Simulation summary

Ti substituting for Ru at the RuAl(110)/N-terminated TiN(111) coincidence interface, areal solute density 1/1.64 nm⁻², commensurate 13:21 surface cells, θ = 11.3°, ε(TiN) = 1.7%, -1.2% / RPBE (remark: the same calculation in r2SCAN missed its lab check; an idealized interface, with no sites tried inside the TiN) / Rice-Wang change in work of separation per solute atom, solute on the RuAl fracture surface (negative if embrittling): 1.59 eV